DFT results

[DFT (r2SCAN)] a-InGaZnO4 (cooling rate 3 K/ps), O atom (bonded to 1 In and 2 Ga; to 1 In, 2 Ga and 1 Zn without the defect; 3.44 Å from the defect) at interstitial H (charge -1; as H on metal; nearest metals Ga at 1.7 Å, Zn at 1.8 Å, Ga at 2.5 Å, In at 2.9 Å and In at 3.2 Å) (remark: not checked against measurements; a learned potential made the glass; usually not the lowest form at this charge; without the cell's charged background, about 0.2 eV higher per unit of positive charge; with the core hole its sign may differ): O 1s binding energy shift in the initial-state approximation, relative to the O mean in the pristine film = 0.12 eV, defect-induced initial-state shift in the O 1s binding energy of the same atom = -0.07 eV
[DFT (r2SCAN)] amorphous mixed oxide of indium, gallium and zinc in the atomic proportions 3:1:2, O atom (bonded to 2 In and 1 Zn; to 3 In and 1 Zn without the defect; 2.69 Å from the defect) at an O vacancy (charge +2; the missing O was bonded to 1 In, 1 Ga and 2 Zn; nearest metals Ga at 1.9 Å, In at 2.4 Å, Zn at 2.4 Å, Zn at 2.9 Å and Zn at 3.0 Å) (remark: not checked against measurements; a learned potential made the glass; includes a lasting rearrangement of the glass; without the cell's charged background, about 0.2 eV higher per unit of positive charge; with the core hole its sign may differ): O 1s binding energy shift in the initial-state approximation, relative to the O mean in the pristine film = -0.16 eV, defect-induced initial-state shift in the O 1s binding energy of the same atom = -0.11 eV